r2SCAN run on Sr3PtZn3 (space group C2/m) finished: ΔHf = -0.45 eV/atom
HSE06+D3 run on C3H8ON2F (space group P1) finished: ΔHf = -0.58 eV/atom
r2SCAN run on ScTeBr (space group Pmmn) finished: ΔHf = -1.66 eV/atom
r2SCAN run on ZnZr4N3 (space group P6_3/mmc) finished: ΔHf = -1.51 eV/atom
HSE06 run on SrMg2Sb2 (space group P-3m1) finished: ΔHf = -0.90 eV/atom
r2SCAN+rVV10 run on PdCd (space group P4/mmm) finished: ΔHf = -0.47 eV/atom
r2SCAN run on P4ON6 (space group Pnnm) finished: ΔHf = -0.66 eV/atom
r2SCAN run on pyrochlore samarium dititanate finished: ΔHf = -3.60 eV/atom
r2SCAN run on perovskite neodymium scandate finished: ΔHf = -3.79 eV/atom
r2SCAN run on CaHfNi2 (space group Fm-3m) finished: ΔHf = -0.05 eV/atom
rev-vdW-DF2 run on Cl (space group Cmce) finished: ΔHf = -0.20 eV/atom
PBEsol run on Cr3AlC2 MAX phase (space group P63/mmc) finished: ΔHf = -0.13 eV/atom